DFT results

## Ga₁₅In₂Zn₂ (R-3m, no. 166)
r2SCAN results
unscreened plasma energy of free electrons: 5.94 eV
least unscreened plasma energy over polarisations: 5.69 eV
lowest plasmon: 13.01 eV
plasmonic quality −ε1/ε2 at 633 nm: 1.3
sunlight absorbed by an opaque piece: 16 %
daylight through a 10 nm film: 10 %

## Al₇Cu₅Sr (Imm2, no. 44)
r2SCAN results
unscreened plasma energy of free electrons: 5.13 eV
least unscreened plasma energy over polarisations: 4.76 eV
lowest plasmon: 14.99 eV
plasmonic quality −ε1/ε2 at 633 nm: 0.13
sunlight absorbed by an opaque piece: 34 %
daylight through a 10 nm film: 14 %